Calculated properties

## Ga<sub>6</sub>PN<sub>3</sub>Sb<sub>2</sub> (Cm)
DFT-PBEsol results
enthalpy of formation: -0.02 eV/atom

## CsGaF<sub>4</sub> (P4/mmm)
PET-MAD-S 1.6 (machine-learned potential) results
atomic volume: 16.1 Å3/atom

## Na<sub>2</sub>Pd<sub>3</sub> (Immm)
hybrid DFT (HSE06) results
enthalpy of formation: -0.10 eV/atom

## La2GaCoO6 (R-3)
LAK results
remark: doubtful: it includes the strain energy of another functional's geometry
enthalpy of formation: -2.86 eV/atom

## Lu<sub>4</sub>C<sub>2</sub>SSe (P-6m2)
DFT-PBEsol results
remark: without LO-TO splitting
top zone-centre optical mode: 541 cm⁻¹

## Li2LaGaO4 (I-42m)
GAM results
static dielectric constant ε<sub>0</sub>: 16.7

## Ba<sub>2</sub>RuAlO<sub>6</sub> (Fm-3m), under +4.5% shear between [110] and [001]
hybrid DFT (HSE06) results
remark: not the ground state
maximum site-projected spin moment: 1.769 μB
strain energy per atom: 10.53 meV/atom
τ: 6.166 GPa

## TaRh<sub>2</sub>B<sub>4</sub> (Immm), +1.5% strain along the [001] axis, no transverse cell relaxation
DFT (r2SCAN) results
remark: without LO-TO splitting
top zone-centre optical mode: 714 cm⁻¹

## BeCd<sub>3</sub>STe<sub>3</sub> (R3m)
DFT (r2SCAN) results
hole effective mass m<sub>h</sub>* harmonically averaged over directions: 0.278 m₀

## Sc<sub>2</sub>GeSnO<sub>6</sub> (R3)
DFT-PBEsol results
static dielectric constant ε<sub>0</sub>: 39.4

## LaPtSiN (P4/nmm)
hybrid DFT (HSE06) results
bulk modulus B<sub>0</sub>: 158 GPa

## Ag<sub>3</sub>CuNi<sub>2</sub>Sn<sub>2</sub> (Amm2)
DFT-PBEsol results
frequency of the lowest Γ-point optical mode (negative values denote imaginary frequencies): 66.36 cm⁻¹

## SrBiAsO<sub>6</sub> (P312), (0001) in-plane biaxial strain of +2.4%
hybrid DFT (HSE06) results
theoretical lowest direct bandgap: 3.025 eV
strain energy per atom: 14.95 meV/atom
average in-plane normal stress (+ tensile, − compressive): 6.908 GPa

## TiTaAgAl (Pmmm), in the TiTaRuAl lattice
DFT-PBEsol results
density of states within about 0.2 eV of the Fermi energy: 0.951 states/eV per atom
average electron speed at the Fermi level: 3.968 10⁵ m/s
ħω_p (directional average): 5.751 eV
orientationally averaged ρλ figure of merit: 7.079 10⁻¹⁶ Ω m²

## Al<sub>2</sub>Se<sub>3</sub> (Cc)
DFT-PBEsol results
remark: without LO-TO splitting
top zone-centre optical mode: 416 cm⁻¹

## Ti4SiGe3 (Cm)
DFT-PBEsol results
bulk modulus B<sub>0</sub>: 142 GPa